First-principles data

(100) Fe4Pt2Pd3 surface [C2/m], t_film = 8.0 Å by GGA-PBEsol -> surface energy 2.33 J m-2
RuCu, thin film exposing the (11-20) face, around 8 angstroms thick, outermost ruthenium swapped out for cobalt by LDA -> density of states N(E) averaged over approximately EF ± 0.2 eV 1.349 states/eV per atom, spin polarization ratio near the Fermi energy -10.00 %, maximum site-projected spin moment 1.455 μB
(100) CaTiN2 surface [Pmmn], t_film = 3.6 Å by HISS -> E_vac − E_VBM 4.17 eV
Y2CuAl3 [Cm] by r²SCAN -> unit-cell parameter a 10.38 angstrom, b 4.453 angstrom, length of lattice vector c 7.175 angstrom, density 4.399 g/cc, nearest-neighbor distance averaged over all atoms 2.723 angstrom, interaxial angle β in the conventional cell 132.8 °
(001) Sr3Si2As4 surface [C2/c], t_film = 12.4 Å by r²SCAN -> surface energy 0.46 J m-2
Pt4NaNi11 [Amm2], dopants close together by r²SCAN -> minimum Na–Na separation 2.483 angstrom
RhCu5 [Cmmm] by vdW-DF-C09 -> density of states N(E) averaged over approximately EF ± 0.2 eV 0.489 states/eV per atom
In2AlAs3 [P-3m1], Al_As^{×} defect (next to 6 In), supercell of 24 atoms by LDA -> density of states N(E) averaged over approximately EF ± 0.4 eV 0.421 states/eV per atom
Zr4AsN2S [P-6m2] by r²SCAN -> density of states N(E) averaged over approximately EF ± 0.2 eV 0.380 states/eV per atom
BaInAs [Pnma] by r2SCAN-L -> density of states N(E) averaged over approximately EF ± 0.4 eV 0.210 states/eV per atom
Ge7Si9 [Cm], P_Si defect (site 7 of 9), 11.1% P-doped by MS2 -> theoretical largest energy gap near the Fermi level 0.397 eV, theoretical gap between the highest occupied and lowest unoccupied levels 0.000 eV
Ti4NiC2 [Cmcm] by OFR2 -> density of states N(E) averaged over approximately EF ± 0.4 eV 0.582 states/eV per atom
(100) In2Ga2S3Se3 surface [C2], t_film = 19.0 Å by HSE06 -> theoretical Eg^dir 1.055 eV
ScSiGeTaO8 [I-4m2] by GGA-PBEsol -> density 5.822 g/cc, nearest-neighbor distance averaged over all atoms 1.752 angstrom, unit-cell parameter a 6.551 angstrom, length of lattice vector c 6.043 angstrom, mean nearest-neighbour (NN) distance of silicon for a coordination number of 4 1.639 angstrom
Ba2RhIr3Sn4 [P-4m2], Rh_Sn^{×} defect (site 1 of 3), vs. pure elements, 30 atoms/cell by LDA (remark: doubtful: it includes the strain energy of another functional's geometry) -> defect formation energy 1.79 eV
Sr8AuAs5 [I-4], La_Sr defect (site 2 of 2), on 1 of 16 sublattice sites by r²SCAN (remark: doubtful: the result may have an error that comes from the set-up or the analysis) -> maximum site-projected spin moment 0.111 μB